Simulation summary

anatase-phase TiO2 with 1 Ti replaced by Ba and 2 O replaced by F in a cell of 8 formula units, lowest arrangement found, stress-free, space group P-42m, the ideal anatase cell's axes a ≤ b by GGA-PBEsol (remark: the same calculation in PBEsol on the r2SCAN+rVV10 structure missed its lab check) → optical permittivity along a 5.58, optical permittivity along b 5.58, optical permittivity along c 5.39
adsorbate-free Mo(110), O atom (in C8H10O2Ru; bonded to C, and to 2 Mo of the surface; one of 2 alike) of the adsorbed product of the step Ru(dmbd)(CO)3 → Ru(dmbd)(CO)2* + CO* (dmbd = 2,3-dimethylbutadiene), coverage 0.89 per nm² by r2SCAN ΔSCF on r2SCAN+rVV10 geometries (remark: its lab check passed, but had no case like this; the product may have lower forms) → core-level O 1s binding energy (from the Fermi level, calibrated to one measured line) 531.25 eV
amorphous In-Zn mixed oxide with a molar In-to-Zn ratio of 2:1, O atom (neighbours In at 2.19 Å (which has 6 O), Zn at 2.21 Å (4 O), In at 2.24 Å (5 O), In at 2.27 Å (6 O), In at 2.41 Å (4 O); 2.98 Å from the defect) at an O vacancy (charge +1; the missing O was bonded to 3 In and 1 Zn; nearest metals In at 1.8 Å, In at 2.2 Å, Zn at 2.2 Å, In at 2.8 Å and In at 3.6 Å) by HSE06 on r2SCAN geometries (remark: not checked against measurements; a learned potential made the glass; it may ionize in a larger cell; this form is never the stable one in HSE06) → isotropic ¹⁷O hyperfine coupling -77.0 MHz, principal ¹⁷O hyperfine value (smallest in size) -65.0 MHz, principal ¹⁷O hyperfine value (middle in size) -66.0 MHz, principal ¹⁷O hyperfine value (largest in size) -100 MHz
SiO2 on (110)-oriented Si, O vacancy (charge 0; 5.5 Å into the amorphous SiO2 from the interface; nearest its centre are Si at 1.3 Å, Si at 1.4 Å and O at 2.4 Å) in a stack by PBEsol on HSE06 geometries (remark: atoms' shifts narrowly missed their lab check; one small model of the interface) → initial-state O 1s binding-energy shift caused by the defect (one atom 3.2 Å from the defect's centre) 0.06 eV, initial-state O 1s binding-energy shift caused by the defect (one atom 3.5 Å from the defect's centre) 0.04 eV, initial-state Si 2p binding-energy shift caused by the defect (one atom 3.8 Å from the defect's centre, the lower in value of 2 sorts there) 0.02 eV, initial-state Si 2p binding-energy shift caused by the defect (one atom 3.8 Å from the defect's centre, the higher in value of 2 sorts there) 0.08 eV, initial-state Si 2p binding-energy shift caused by the defect (one atom 4.0 Å from the defect's centre, the lower in value of 2 sorts there) 0.03 eV, initial-state Si 2p binding-energy shift caused by the defect (mean over 2 atoms 4.0 Å from the defect's centre, the higher in value of 2 sorts there) 0.10 eV